First-principles data

Within B3LYP-D4/C-PCM, the second transition state in the aqueous oxidation of the Si-C bond of Si(OH)2F-CH3 (a cluster model of a low-k organosilicate) by H2O2 (3 further explicit waters, etchant at 1 mol/L, multistep oxidation; at this point: C-O forms, Si-C breaks and O-O breaks) is found to have a Si–C(leaving group) distance of 1.978 Å and a magnitude of the imaginary vibrational frequency of 545 1/cm.
An O atom (bonded to 3 In at 2.06 to 2.14 Å) in amorphous In-Ga oxide (In:Ga = 1:1) (defect-free, quenched sample 8) was studied in LAK on r2SCAN geometries (remark: such values missed their lab check; a learned potential made the glass), where its nuclear quadrupole coupling constant C_Q of ¹⁷O equals 5.59 MHz.
Within ωB97X-D3(BJ), the gas-phase oxidative addition Ir(Me-amd)(CO)2 + N2H4 → Ir(Me-amd)(NH2)2(CO)2 (Me-amd: N,N'-dimethylacetamidinate) is found to have a length of the broken N–N bond at the product geometry of 2.86 Å, a residual Mayer bond order of the cleaved N-N bond in the product of 0.00, an iridium–nitrogen separation, shorter new bond in the product of 2.05 Å, a Mayer bond index of the shorter new Ir–N bond in the product of 0.82, an Ir-N distance of the longer new bond in the product of 2.06 Å and a product-state Mayer bond order of the longer Ir-N bond formed of 0.84.
Within DFT (r2SCAN), the (Sc_Al–Si_Al) defect complex in wurtzite AlN (defect charge of +1) (remark: such values missed their lab check) is found to have a defect-induced change in the 1s binding energy of one nitrogen atom 3.4 Å from the center of the defect (initial-state model, relative to the perfect crystal) of 0.76 eV and a defect-induced change in the 1s binding energy of one nitrogen atom 3.5 Å from the center of the defect (initial-state model, relative to the perfect crystal) of 0.14 eV.
the reactant complex of the gas-phase protolysis Rh(acac)(cod) + (CH3)2NNH2 → Rh(CH3N(CH3)NH)(cod) + Hacac (singlet; Hacac: acetylacetone (enol), acac: acetylacetonate, cod: 1,5-cyclooctadiene) was studied in PBE0-D3(BJ)//ωB97X-D3(BJ) (remark: not checked against measurements), where its ΔH_298 with respect to the isolated reactants equals -16.8 kJ mol⁻¹.
Within r2SCAN molecular dynamics, one impact of a neutral 35 eV Ar atom on clean amorphous InGaZnO4 surface (normal incidence, impact line 0.86 Å from an O atom 2.0 Å below the top and 1.02 Å from a Zn atom 2.0 Å below the top, slab at 0 K) (remark: one trajectory, not a mean; a learned potential made the glass) is found to have a maximum recoil energy Er,max of In slab atoms of 2.02 eV, a maximum recoil energy Er,max of Ga slab atoms of 2.39 eV and a maximum recoil energy Er,max of Zn slab atoms of 12.20 eV.
The reaction Si-O + H2 → Si-H + H-O of one molecule with one Si-O bond in Hf2Si2O5N2 in the amorphous state (selected typical bond: 1.66 Å, target Si coordination: 2 O and 2 N, leaving O coordination: 1 Si and 2 Hf, angles to the bond at that O: 92°, 97°) was studied in PBE0-D3(BJ) on r2SCAN+rVV10 geometries (remark: a learned potential made the glass), where its calculated Γ-point band gap of the cell before the molecule is introduced equals 5.32 eV, its calculated reactant-state energy gap of the cell at the Gamma point (molecule alongside) equals 5.35 eV and its calculated product-state energy gap of the cell at the Gamma point equals 5.31 eV.
the reaction Si2Cl6* → 2 SiCl3* on Co/Si-terminated CoSi(100) precovered with 1.9 (Cp) per nm² (in-plane cell area 1.56 nm²) was studied in harmonic transition-state theory on RPBE//rev-vdW-DF2 (remark: the barrier may be far too high, as the path may not begin at the reactant's lowest pose; may be too fast, as any rise to the separated fragments isn't counted), where its log10 of the reactive sticking coefficient at 300 °C, neglecting site blocking by the layer equals -24.9.